Computed values

Compound & Symmetry & System & Theory & Remark & Result \\
\hline
α-quartz SiO$_2$ & P3$_2$21 & oxygen–silicon divacancy, charge -1, spin 1/2, about C1 symmetry, nucleus: Si with 4 O at 1.59 to 1.65 Å, 1.59 Å from the atom with the most spin & HSE06 & the isotropic part lacks core polarization & isotropic hyperfine constant a(²⁹Si) 24.3 MHz; anisotropic ²⁹Si hyperfine constant b (A∥ = a + 2b) -1.68 MHz \\
HF/β-Si$_3$N$_4$(10$\bar{1}$0) (6.8 molecules nm⁻² adsorbed on the clean surface) & - & removal of one surface atom as SiF4(g), 1.32 nm² cell & RPBE//r2SCAN+rVV10 & not checked against measurements; a rebuilt layer, which a real surface needn't reach; an upper bound & ΔE$_{removal}$ at the most favorable site found, with any ligands drawn from the surface 3.97 eV \\
heterostructure of SiO$_2$ on 4H-SiC with (11$\bar{2}$0) substrate orientation & - & O atom (bonded to 2 Si at 1.65 to 1.68 Å with an angle of 121°; 4.9 Å from the defect's centre; 0.7 Å into the amorphous SiO2 from the interface) at an O vacancy (charge 0; 0.6 Å into the amorphous SiO2 from the interface) in a stack & r2SCAN ΔSCF on HSE06 geometries & atoms' shifts narrowly missed their lab check; one small model of the interface & core-level shift (CLS) of O 1s from its mean binding energy inside the pristine (defect-free) amorphous SiO$_2$ -0.49 eV \\
cation-codoped polar orthorhombic ZrO$_2$ containing Al (6.25% of cation sites) and Ta (6.25% of cation sites) & - & stress-free, one quasi-random Zr28Al2Ta2O64 cell, single domain, axis 1 the long one and 3 along the polarization as counted from fluorite & HSE06 & not checked against measurements & piezoelectric stress coefficient e$_{33}$ -1.89 C m⁻²; piezoelectric stress coefficient e$_{31}$ -3.25 C m⁻²; piezoelectric stress coefficient e$_{32}$ -2.17 C m⁻²; piezoelectric stress coefficient e$_{15}$ -0.58 C m⁻²; piezoelectric stress coefficient e$_{24}$ 0.74 C m⁻² \\
a-HfO$_2$ between two TiN(001) contacts & - & added Al atom (bonded to 1 O at 1.86 Å and 4 N at 1.99 to 2.15 Å; 0.3 Å outside the electrode's outer plane) at Al on Ti's site (0.3 Å outside the electrode's outer plane) in a stack & r2SCAN ΔSCF & atoms' shifts narrowly missed their lab check; one small model of the interface; the stack has a lower, rebuilt form; the oxide's binding energies are probably too high & Al 2p core-level binding energy referenced to E$_F$ and calibrated against one experimental peak 74.87 eV \\
amorphous In-Zn-O with In:Zn = 1:2 & - & O atom (bonded to 1 In and 3 Zn; 3.05 Å from the defect) at interstitial H (charge +1; as a hydroxyl; nearest metals Zn at 2.5 Å, Zn at 2.5 Å, In at 2.7 Å, In at 2.9 Å and Zn at 3.1 Å) & LAK on r2SCAN geometries & such values missed their lab check; a learned potential made the glass; includes a lasting rearrangement of the glass & ¹⁷O QCC (C_Q) -2.42 MHz \\
reaction MoO$_2$Cl$_2$(g) + Si$_2$Cl$_6$(g) → MoO$_2$(SiCl$_3$)Cl(g) + SiCl$_4$(g) & - & - & ωB97X-D3(BJ) & a species has a lower, rearranged form & length of the newly formed Mo–Si bond in the first product 2.53 Å; Mayer bond order of the first product's new molybdenum–silicon bond 0.89; Hirshfeld atomic charge of molybdenum in product 1 0.77 e \\
clean Cu(111) & - & Cl atom (in ClZn; bonded to Zn) of reacted ZnCl2 (split into ClZn (on Cu) and Cl (on Cu)), coverage 1.14 per nm² & r2SCAN on r2SCAN+rVV10 geometries & other products may be lower & ground-state q$_{Bader}$(Cl) -0.57 e \\
amorphous In-Ga-Zn oxide (In:Ga:Zn = 4:2:3) & - & O atom (bonded to 2 In and 2 Zn; 2.75 Å from the defect) at an O vacancy holding one H (charge -1; as H on metal; the missing O was bonded to 2 In and 1 Ga; nearest metals Ga at 1.7 Å, In at 2.1 Å, Zn at 2.7 Å, In at 3.4 Å and Zn at 3.5 Å) & r²SCAN & such values missed their lab check; a learned potential made the glass; it may ionize in a larger cell; metals trap two of the electrons, and in HSE06 such forms are almost never as stable as charge +1; includes a lasting rearrangement of the glass; the sign means little, as η is near 1 & ¹⁷O QCC (C_Q) -2.23 MHz; EFG asymmetry parameter η 0.96 \\
ScAuAl & P$\bar{6}$2c & r2SCAN structure & HSE06 & - & ballistic-limit conductance per cross-sectional area, current crossing the (0001) plane 0.323 ×10¹⁵ S/m²; ballistic-limit conductance per cross-sectional area, current crossing the (10$\bar{1}$0) plane 0.189 ×10¹⁵ S/m²; ballistic-limit conductance per cross-sectional area, current crossing the (11$\bar{2}$0) plane 0.182 ×10¹⁵ S/m²; ballistic-limit conductance per cross-sectional area, current crossing the (10$\bar{1}$1) plane 0.289 ×10¹⁵ S/m² \\
dissociation of adsorbed NH into adsorbed H and N on Si-terminated tetragonal WSi$_2$(112) & - & - & rev-vdW-DF2 & the surface itself rearranges & TS N···H distance (bond cleavage) 1.55 Å; imaginary frequency of the transition state (magnitude, rigid slab) 1213 cm^-1; q$_{ads}$(TS), net Bader charge -1.87 e; E$_{ZPE}$(TS) − E$_{ZPE}$(IS) -0.19 eV \\
AlN(0001) with Al on-top site coverages θ(NH$_2$) = 0.75 and θ(NH$_3$) = 0.25 & - & band of the torsion of NH3 bonded to Al (mixed with the motion of the slab's own bonds; one mode per cell), 1.0 nm² cell & r2SCAN+rVV10 & the slab has an unscreened polarization field & harmonic wavenumber 545 cm^-1 \\
gas-phase ligand-exchange reaction MoBr$_4$ + AlH$_3$ → MoHBr$_3$ + AlH$_2$Br & - & - & ωB97X-D3(BJ) & - & transition-state entropy at 298 K and 1 bar (relative to the separated reactants, triplet path) -145.3 J/(mol K); zero-point contribution to the transition-state enthalpy (relative to the separated reactants, triplet path) 12.4 kJ/mol \\
polar orthorhombic HfO$_2$ & Pca2$_1$ & O-site F, on the O site with 3 Hf neighbours at a mean 2.10 Å, net spin 0 μB at charge +1 and 1 μB at charge 0 & HISS & one charge is never the lowest (negative U); such values missed their lab check & E$_{rel}$ (q = +1, from the q = 0 geometry) 1.40 eV; Huang–Rhys factor in charge state +1, starting from the geometry of charge state 0 38; effective vibrational energy ħΩ of the charge +1 state along the +1/0 configuration coordinate 32 meV; effective vibrational energy ħΩ of the charge 0 state along the +1/0 configuration coordinate 30 meV; luminescence band width at 0 K for capture of a hole by the defect with charge 0 0.59 eV \\
otherwise clean Si$_{0.5}$Ge$_{0.5}$(001)-2×1 with its in-plane lattice constant fixed to that of Si (strain −2.0%) & - & reaction H* + H* → H2(g) (recombinative desorption) at neighbouring atoms of two dimers in one row (Si-H and Si-H), 2.36 nm² cell & r2SCAN+rVV10 & this method missed its lab check on barriers; a higher saddle may lie on the way; one random arrangement of the alloy & activation barrier 2.67 eV; reverse barrier from the adsorbed products 0.82 eV \\
amorphous In-Ga-Zn oxide (In:Ga:Zn = 1:2:1) & - & In atom (bonded to 6 O at 2.05 to 2.39 Å), defect-free, quenched sample 3 & r²SCAN & such values missed their lab check, which had only other elements; a learned potential made the glass & ¹¹⁵In nuclear quadrupole coupling constant (C_Q) -290 MHz; EFG asymmetry parameter η 0.50 \\
amorphous form of Ga$_2$O$_3$ & - & Ga atom (neighbours O at 1.82, 1.89 and 1.92 Å; nearest metal Ga at 3.02 Å; 1.72 Å from the defect) with the most spin in its sphere at an O vacancy (charge +1; the missing O was bonded to 3 Ga; nearest metals Ga at 1.7 Å, Ga at 2.0 Å, Ga at 2.3 Å, Ga at 3.1 Å and Ga at 3.2 Å) & HSE06 on r2SCAN geometries & a learned potential made the glass; this form is never the stable one in HSE06 & local s spin magnetization inside the PAW sphere 0.165 electrons; p spin population ρ$_p$ inside the atom's PAW sphere 0.127 electrons; net spin of d character in the atom's projector augmented-wave sphere 0.003 electrons \\
dissociation of adsorbed SiCl$_2$ into adsorbed SiCl and Cl on Mo(321) & - & - & optB88-vdW//rev-vdW-DF2 & the same calculation in rev-vdW-DF2 missed its lab check; no saddle, as the path falls straight to the products; a reactant or product has no intact minimum; further bonds break past the saddle & top of the proposed energy profile, with the gas-phase reactant as the zero of energy -3.80 eV \\
gaseous MnCl(CO)5 & - & name: pentacarbonylchloromanganese & ωB97X-D3(BJ) & - & Hirshfeld charge on Mn -0.04 e; Hirshfeld charge on Cl -0.28 e; min. signed Hirshfeld charge on one CO ligand 0.00 e; Hirshfeld charge of the most positive CO ligand 0.08 e \\
GaN & P63mc & Cd on Ga's site at the inversion domain boundary of the type IDB* on (10-10), charge -1 & HSE06 on r2SCAN geometries & not checked against measurements & segregation energy at the site closest to the fault plane (negative = bound) -0.051 eV \\
Si (Fd-3m) with N on 3.12% of the Si sites (1.5×10²¹ cm⁻³) & - & periodic array of neutral dopants, at the undoped r2SCAN lattice, site symmetry 3m, no spin-orbit coupling & LAK on r2SCAN geometries & not checked against measurements; another form is close in energy, and other methods may prefer it & doping-induced valence band edge shift (aligned at the host cores) -0.043 eV; retained spectral weight at the valence band maximum (VBM) 81 %; fraction of the valence band edge state on nitrogen 3.3 %; exchange splitting of the valence band maximum (minority minus majority spin) -0.030 eV; dopant-induced CB edge shift (host-core reference) -0.013 eV; Bloch character retained by the conduction band edge 56 % \\
gaseous P(NCO)3 & - & name: tris(isocyanato)phosphine & binary-encounter-Bethe (BEB) theory on Hartree-Fock orbitals with an ωB97M-V threshold & not checked against measurements & maximum total ionisation cross section by electron impact 14.0 Å²; electron energy at the peak of the ionisation cross section 93 eV \\
ferroelectric Pca2_1 Hf$_{0.5}$Zr$_{0.5}$O$_2$(001) film sandwiched between W(110) electrodes under short-circuit conditions & - & 8 cation planes thick, ordered alloy, at -1% biaxial strain, bcc W strained to fit the film, abrupt single-domain model, polarization counted from cubic fluorite & RPBE on r2SCAN+rVV10 geometries & not checked against measurements & out-of-plane electric field E$_{film}$ (negative if opposed to the polarization P) 1.1 MV/cm \\
2×1-reconstructed Si(100) slab with both atoms of every dimer singly H-terminated & - & C atom (in C5H5Mg; bonded to H, 2 C and Mg; one of 5 alike) of the adsorbed product of the step Si-H* + MgCp2 → Si-Mg(C5H5)* + CpH, coverage 0.85 per nm² & r2SCAN on r2SCAN+rVV10 geometries & the product may have lower forms & ground-state q$_{Bader}$(C) -0.19 e; C Bader charge (core-hole state, incl. hole charge) -1.26 e; screening electrons gained by the adsorbate with the core hole (Bader count, which overstates charge transfer) 0.18 \\